[rev-vdW-DF2] SbAsTe3 (Cmc2_1): volume = 31.3 Å³/atom
[r2SCAN] TiW (Fd-3m), (331) facet: surface energy = 2.55 J/m2
[the study of a defect (r2SCAN, against HSE06's band edges)] CuHg2AlSe4 (I-4), interstitial Be: defect's formation energy in mid-gap, under the growth that favours it = 1.25 eV, interstitial's formation energy in mid-gap, from its element = -0.10 eV
[r2SCAN+rVV10] ordered ZnTe0.75Se0.25 (I-42m): magnetic moment = 0.00 μB/atom
[r2SCAN+U+rVV10] triclinic CuV2O6: magnetic moment = 0.00 μB/atom
[r2SCAN] La2IrCu3 (R-3m): formation energy = -0.28 eV/atom
[HSE06] Cu2Al2Te3S (C2): calculated least direct gap = 2.10 eV, calculated band gap with spin-orbit coupling = 1.98 eV, density = 4.92 g/cm³, energy above competing phases = 33 meV/atom
[r2SCAN] Mn5B3 (I4/mcm), (001) surface: adsorption energy of whole H2O in r2SCAN = -0.71 eV